{"formula": "bare Ru(0001) versus amorphous SiO2 with 4.1 OH per nm²", "case": "initial uptake of pentakis(dimethylamido)tantalum after the inhibitor acetylacetone (enol) (100 Pa; a full layer wherever it stays), precursor at 10 Pa", "xc": "transition-state theory on optB88-vdW//r²SCAN+rVV10 (no better than guessing on published processes)", "remark": "r2SCAN+rVV10 missed its lab check on sticking probabilities; first steps on ideal surfaces, not a film's selectivity; one patch of a glass that a learned potential made; the slab has a lower form; this approach missed its lab check on selectivity; uptake on Ru(0001) is rough", "log10 of the uptake rate on Ru(0001) over that on SiO2 (150 °C)": -5.5, "log10 of the uptake rate on Ru(0001) over that on SiO2 (250 °C)": -6.5, "log10 of the uptake rate on Ru(0001) over that on SiO2 (350 °C)": -7.1}